rutile TiO2 with 1 Al for Ti and 1 interstitial H in 8 formula units (lowest arrangement found, (110) film clamped to the lattice of RuO2, space group P1, the ideal rutile cell's axes a ≤ b) was studied in PBEsol on r2SCAN+rVV10 geometries (remark: not checked against measurements), where its mean Z*aa(Al) equals 3.64 e, its average Born effective charge of Al along the b axis equals 3.57 e, its avg. Al Born effective charge (BEC, cc component) equals 3.82 e, its mean Z*aa(Ti) equals 5.87 e, its average Born effective charge of Ti along the b axis equals 6.02 e and its avg. Ti Born effective charge (BEC, cc component) equals 6.55 e.

a (110)-oriented SrTiO3/LaAlO3 perovskite superlattice (1 and 1 cation planes in turn, stress-free, space group Pmma, pseudocubic axes a ≤ b) was studied in PBEsol on r2SCAN+rVV10 geometries (remark: not checked against measurements), where its mean Z*aa(Al) equals 3.83 e, its average Born effective charge of Al along the b axis equals 3.83 e, its avg. Al Born effective charge (BEC, cc component) equals 2.99 e, its mean Z*aa(Ti) equals 5.42 e, its average Born effective charge of Ti along the b axis equals 5.42 e and its avg. Ti Born effective charge (BEC, cc component) equals 6.69 e.

Within PBEsol on r2SCAN+rVV10 geometries, Al-substituted anatase TiO2 with 2 Al on the Ti sublattice and 1 vacancy on the O sublattice per 8 f.u. (lowest arrangement found, (101) film at 0% biaxial strain, space group P-1, the ideal anatase cell's axes) (remark: not checked against measurements; the anatase cell is partly reconstructed; for one orientation of the dopants) is found to have a mean Z*aa(Al) of 3.39 e, an average Born effective charge of Al along the b axis of 2.79 e, an avg. Al Born effective charge (BEC, cc component) of 3.63 e, a mean Z*aa(Ti) of 5.12 e, an average Born effective charge of Ti along the b axis of 5.16 e and an avg. Ti Born effective charge (BEC, cc component) of 4.95 e.

Within PBEsol on r2SCAN+rVV10 geometries, rutile TiO2 with 2 Ti replaced by Al and 1 oxygen vacancy in a supercell of 16 formula units ((110) layer lattice-matched by strain to RuO2, lowest in energy of the arrangements tried, Cm space group, parent rutile cell axes with a ≤ b) (remark: not checked against measurements; the rutile cell can't hold a distortion that may lower it; for one orientation of the dopants) is found to have a mean Z*aa(Al) of 3.99 e, an average Born effective charge of Al along the b axis of 3.99 e, an avg. Al Born effective charge (BEC, cc component) of 3.52 e, a mean Z*aa(Ti) of 5.58 e, an average Born effective charge of Ti along the b axis of 5.58 e and an avg. Ti Born effective charge (BEC, cc component) of 6.38 e.

rutile TiO2 with 2 Ti replaced by Al and 1 oxygen vacancy in a supercell of 8 formula units ((110) film with in-plane lattice fixed to SnO2, most favorable arrangement found, P1 symmetry, a ≤ b in the ideal rutile frame) was studied in PBEsol on r2SCAN+rVV10 geometries (remark: not checked against measurements), where its mean Z*aa(Al) equals 3.22 e, its average Born effective charge of Al along the b axis equals 3.41 e, its avg. Al Born effective charge (BEC, cc component) equals 3.65 e, its mean Z*aa(Ti) equals 4.74 e, its average Born effective charge of Ti along the b axis equals 5.07 e and its avg. Ti Born effective charge (BEC, cc component) equals 5.53 e.

Within PBEsol on r2SCAN+rVV10 geometries, rutile TiO2 with 2 Al for Ti and 1 O vacancy in 16 formula units (lowest arrangement found, (001) film at +1% biaxial strain, space group Cm, the ideal rutile cell's axes a ≤ b) (remark: not checked against measurements; the rutile cell can't hold a distortion that may lower it) is found to have a mean Z*aa(Al) of 3.91 e, an average Born effective charge of Al along the b axis of 3.91 e, an avg. Al Born effective charge (BEC, cc component) of 3.49 e, a mean Z*aa(Ti) of 5.39 e, an average Born effective charge of Ti along the b axis of 5.39 e and an avg. Ti Born effective charge (BEC, cc component) of 7.13 e.

TiO2 in the rutile structure with Al on 1 of the Ti sites and H on 1 of the interstitial sites in 8 formula units (lowest-energy ordering identified, epitaxial (001) film strained biaxially by -2%, P1, parent rutile axes with a ≤ b) was studied in PBEsol on r2SCAN+rVV10 geometries (remark: not checked against measurements), where its mean Z*aa(Al) equals 3.61 e, its average Born effective charge of Al along the b axis equals 3.55 e, its avg. Al Born effective charge (BEC, cc component) equals 3.87 e, its mean Z*aa(Ti) equals 5.90 e, its average Born effective charge of Ti along the b axis equals 6.09 e and its avg. Ti Born effective charge (BEC, cc component) equals 6.91 e.

Within PBEsol on r2SCAN+rVV10 geometries, TiO2 in the rutile structure with Al on 1 of the Ti sites and H on 1 of the interstitial sites in 8 formula units ((110) film with in-plane lattice fixed to MoO2, most favorable arrangement found, P1 symmetry, a ≤ b in the ideal rutile frame) (remark: not checked against measurements) is found to have a mean Z*aa(Al) of 3.38 e, an average Born effective charge of Al along the b axis of 3.36 e, an avg. Al Born effective charge (BEC, cc component) of 3.86 e, a mean Z*aa(Ti) of 5.07 e, an average Born effective charge of Ti along the b axis of 5.31 e and an avg. Ti Born effective charge (BEC, cc component) of 6.84 e.

Within PBEsol on r2SCAN+rVV10 geometries, rutile TiO2 with 2 Ti replaced by Al and 1 oxygen vacancy in a supercell of 8 formula units (most stable of the arrangements considered, (110) epilayer, 50% of the pseudomorphic strain on IrO2, symmetry Cm, ideal rutile lattice directions, a no longer than b) (remark: not checked against measurements) is found to have a mean Z*aa(Al) of 3.49 e, an average Born effective charge of Al along the b axis of 3.49 e, an avg. Al Born effective charge (BEC, cc component) of 3.51 e, a mean Z*aa(Ti) of 5.27 e, an average Born effective charge of Ti along the b axis of 5.27 e and an avg. Ti Born effective charge (BEC, cc component) of 6.21 e.